Calculated properties

R-3 Ba2BiSbO6(0001) on P63/mmc WS2(0001) / r²SCAN+rVV10 / work of separation: 0.276 J/m² / shortest distance across: 3.20 Å / interface dipole: -0.102 eV
HfO2 (011) (Pbca) contacted by cubic NdZn (110) / r²SCAN+rVV10 with HSE06 band edges (remark: this method failed a lab check: a barrier's change between two metals on one substrate; 4f levels left out) / electron barrier: 1.34 eV / hole barrier: 4.67 eV
tetragonal TiAl3 (112)/orthorhombic AlGaN2 (100) [wurtzite (11-20)] interface / r²SCAN+rVV10 / shortest distance across: 1.94 Å / interface dipole: -0.00913 eV
In0.3125Ga0.6875As0.1875Sb0.8125–Al0.125Ga0.875Sb heterointerface, pseudomorphic on GaSb(001) / HSE06 with spin–orbit coupling / electron barrier from the first layer into the second: 0.392 eV / hole barrier from the first layer into the second: 0.0319 eV / theoretical first layer's gap: 0.292 eV / theoretical second layer's gap: 0.716 eV